At the r2SCAN+rVV10 level, HgAlSiSb3 [P3m1] shows an atomic volume of 27.7 Å³ per atom.

At the HSE06 level, Mn3MgO4 [P-43m] shows a computed direct gap Eg^dir of 2.32 eV, a volumetric mass density of 4.10 g/cm^3 and a formation energy ΔEcp relative to the most competing phases of 38 meV/atom.

According to r2SCAN+rVV10, silicon monosulfide [C2/c] has an atomic volume of 21.6 Å³ per atom.

At the r2SCAN level, Ba3FeWN5 [Pnma] shows a formation energy per atom of -0.79 eV per atom.

At the r2SCAN+rVV10 level, PtOF2 [Pnnm] shows an atomic volume of 11.7 Å³ per atom.

At the r2SCAN level, Co2SiB [P2_1] shows an atomic volume of 9.3 Å³ per atom.

At the r2SCAN level, Sr5O4 [P-3m1] shows a volumetric mass density of 4.56 g/cm^3, a formation energy ΔEcp relative to the most competing phases of 42 meV/atom, a cohesive energy Ec of 4.86 eV per atom and a density of states at the Fermi level of 0.11 per eV per atom.

According to HSE06, IrThRb2O6 [Fm-3m] has a formation energy per atom of -1.89 eV per atom.

At the r2SCAN+U level, Fe2GeO5 [I41/amd] shows a volumetric mass density of 4.54 g/cm^3 and a formation energy ΔEcp relative to the most competing phases of 77 meV/atom.

According to r2SCAN+rVV10, NbBiSb2Te6 [P31m] (remark: the magnetic order is undecided) has a magnetic moment per atom of 0.06 μ_B/atom.

At the r2SCAN level, Cu2Al2O5 [P-1] shows a computed band gap of 0.94 eV.

According to r2SCAN, LiPbNdIrO6 [Pc] has a formation energy per atom of -1.87 eV per atom.

According to r2SCAN, the (201) face of nickel beryllide [P2_13] (no spin) has a work function φ of 4.46 eV.

According to r2SCAN, MoN8 [P4/mcc] has a magnetic moment per atom of 0.00 μ_B/atom.

At the r2SCAN level, Rb3SiTe3 [C2/m] shows a formation energy per atom of -0.99 eV per atom.

According to HSE06, Mn2Mg3N4 [C2/m] has a computed band gap of 2.46 eV.